First-principles data

[r²SCAN] W5V3 [P4/mmm], neutral vanadium on the W site (next to 5 V and 9 W), 32-atom cell, V-rich: formation energy = -0.03 eV
[PET-OMAD-S (machine-learned potential)] AlAu3Pd4 [I4/mmm], neutral Pd vacancy (V_Pd), 32-atom cell, from the pure elements: formation energy = 1.31 eV
[HSE06] Pt2Nb3Ti4 [P-3m1], neutral Nb vacancy (V_Nb) (14-fold site), 36-atom cell, from the pure elements (remark: doubtful: it includes the strain energy of another functional's geometry): formation energy = 2.31 eV
[LDA] Hg2SiTe4 [I-42m], neutral Si vacancy (V_Si), 35-atom cell, from the pure elements (remark: doubtful: it includes the strain energy of another functional's geometry): formation energy = 2.93 eV
[r²SCAN] YAlSi [I41md], neutral Ar interstitial, 30-atom cell, from the pure elements: formation energy = 6.29 eV
[r2SCAN+rVV10] Cd2Mg2S3Se [Cm], neutral Mg vacancy (V_Mg) (next to 4 S), 32-atom cell, from the pure elements (remark: doubtful: it includes the strain energy of another functional's geometry): formation energy = 6.30 eV
[r²SCAN] In3AlO6 [P-6m2], neutral O vacancy (next to 4 In), 30-atom cell, from the pure elements: formation energy = 3.92 eV
[SevenNet-0 (machine-learned potential)] Al3PtY4 [Pmm2], neutral Y vacancy (V_Y) (next to 6 Al and 1 Pt), 32-atom cell, from the pure elements: formation energy = 1.85 eV
[optB88-vdW] CaNbPd6 [P4/mmm], neutral Ca vacancy, 32-atom cell, from the pure elements (remark: doubtful: it includes the strain energy of another functional's geometry): formation energy = 3.41 eV
[PET-MAD-S 1.6 (machine-learned potential)] SnPd8Pt2 [P-1], neutral Pd vacancy (V_Pd) (site 1 of 4), 33-atom cell, from the pure elements: formation energy = 1.21 eV
[HSE06] Ru3Sc3Ge2Si [P-62m], neutral Sc on the Ru site (Sc_Ru), 27-atom cell, from the pure elements (remark: doubtful: it includes the strain energy of another functional's geometry): formation energy = 1.77 eV
[r²SCAN] AlGa4In3As8 [Cm], neutral native In interstitial (In_i), 32-atom cell, from the pure elements (remark: doubtful): formation energy = 3.22 eV
[HSE06] Heusler HfCu2Al [Fm-3m], neutral Cu vacancy, 32-atom cell, from the pure elements (remark: doubtful: it includes the strain energy of another functional's geometry): formation energy = 0.53 eV
[r2SCAN+rVV10] Nb2Ni3Si [P63/mmc], neutral Nb-on-Ni antisite, 36-atom cell, from the pure elements (remark: doubtful: it includes the strain energy of another functional's geometry): formation energy = 0.68 eV
[r²SCAN] barium titanium oxide [Amm2], neutral O vacancy (V_O) (next to 2 Ti), 30-atom cell, from the pure elements: formation energy = 5.98 eV
[HSE06] SiGe [P1], neutral Si on the Ge site (Si_Ge) (site 4 of 7), 28-atom cell, Si-rich (remark: doubtful: it includes the strain energy of another functional's geometry): formation energy = 0.02 eV